Computed values

r2SCAN molecular dynamics predicts that the recoil ejection of Zn from the surface of bare zinc-blende ZnS(110) (T = 0 K, cell area A = 1.22 nm², E_recoil = 7.413 eV, outward and ⊥ surface, Zn bound to 3 substrate S atoms, height −0.56 Å relative to the topmost atom, single trajectory) has a Zn height change z(125.52 fs) − z(0) of 3.52 Å and a Zn height change z(180.72 fs) − z(0) of 4.03 Å.